bare (110) face of NiAl, surface Ni atom (bonded to 6 Al and 3 Ni, and to Cl of the adsorbate; 0.2 Å below the adsorbate-free surface's top heavy atom) beside reacted SOCl2 (split into OS (on Al and Ni) and 2 × Cl (on Al and Ni)), surface concentration Γ = 1.08 nm⁻² by r2SCAN on r2SCAN+rVV10 geometries (remark: other products may be lower) => ground-state QTAIM charge of Ni -1.47 e, Bader atomic charge q(Ni) in the core-hole final state, hole charge counted -0.70 e